When CdMgS3Zn (space group #1) is calculated with MACE-MPA-0+D3(BJ) (machine-learned potential) (remark: without LO-TO splitting), the maximum zone-center phonon frequency (no LO-TO splitting) is 351 1/cm.